Calculated properties

With PBEsol ΔSCF on r2SCAN+rVV10 geometries, we obtain for a surface O atom (bonded to Si, and to In of the adsorbate; 1.6 Å below the adsorbate-free surface's top heavy atom) beside the adsorbed product of the step O-H* + (O)2InMe* → (O)3In* + CH4 (earlier: InMe3 binds at O-H and loses Me as CH4, then the grafted group loses Me as CH4 to another O-H) on amorphous SiO2 with a surface OH density of 4.1 nm⁻² (coverage 0.69 per nm²) (remark: its lab check passed, but had no case like this; one small patch, and a learned potential made the glass; the surface is metastable, as it has a lower form; the product may have lower forms) a binding energy E_b of the oxygen 1s level with respect to the vacuum level of the surface without adsorbates (calibrated to one measured line) of 536.79 eV and an O 1s BE shift from the substrate signal of -1.38 eV.
Calculations on a surface O atom (bonded to 5 Al; 2.2 Å below the adsorbate-free surface's top heavy atom; one of 3 alike) beside the adsorbed product of the step SiMe3(NMe2) → SiMe3* + NMe2* on clean α-Al2O3(0001) (coverage 0.73 per nm²) with HSE06 ΔSCF on r2SCAN+rVV10 geometries (remark: its lab check passed, but had no case like this; the product may have lower forms) yield a binding energy E_b of the oxygen 1s level with respect to the vacuum level of the surface without adsorbates (calibrated to one measured line) of 535.69 eV and an O 1s BE shift from the substrate signal of 0.45 eV.
Calculations on an O atom (in MoO2; bonded to Mo; one of 2 alike) of the adsorbed product of the step O-H* + O-MoO2Cl* → (O)2MoO2* + HCl (earlier: MoO2Cl2 binds at O-H and loses Cl as HCl) on Si(100)-2×1 surface saturated with H–Si–Si–OH dimers, all oriented the same way within a row (coverage 0.85 per nm²) with HSE06 ΔSCF on r2SCAN+rVV10 geometries (remark: its lab check passed, but had no case like this; the product may have lower forms; less sure, as electrons probably drifted into a level that the hole pulls down) yield a binding energy E_b of the oxygen 1s level with respect to the vacuum level of the surface without adsorbates (calibrated to one measured line) of 535.27 eV.
With HSE06 ΔSCF on r2SCAN+rVV10 geometries, we obtain for a surface O atom (bonded to Zn and Ga, and to O of the adsorbate; 0.5 Å below the adsorbate-free surface's top heavy atom) beside adsorbed atomic O on amorphous InGaZnO4 with a surface OH density of 6.9 nm⁻² (coverage 0.86 per nm²) (remark: its lab check passed, but had no case like this; one small patch, and a learned potential made the glass; the surface is metastable, as it has a lower form; a bond of the surface opens) a binding energy E_b of the oxygen 1s level with respect to the vacuum level of the surface without adsorbates (calibrated to one measured line) of 536.99 eV and an O 1s BE shift from the substrate signal of 2.45 eV.